Calculated properties

Ni6GeSi in P4/mmm; r2SCAN+rVV10 (remark: the magnetic order is undecided); net spin moment: 0.03 μB per atom
Ni₄O₃ in P4/mmm, no. 123; r²SCAN; net spin moment: 0.00 μB per atom
PV₃ in P4₂/n, no. 86; r²SCAN; net spin moment: 0.00 μB per atom
Li2MgGeSe4 in P21; r2SCAN+rVV10; net spin moment: 0.00 μB per atom
CdP₂S₂Ta₃ in P6̄m2, no. 187; r²SCAN; net spin moment: 0.00 μB per atom
Cu₂SSe in P4̄m2, no. 115; r²SCAN; net spin moment: 0.00 μB per atom
Li2Ca2MgSn2Te6 in R3m; r²SCAN; net spin moment: 0.00 μB per atom
LuN₂Zr in Pmma, no. 51; GGA-PBEsol; net spin moment: 0.00 μB per atom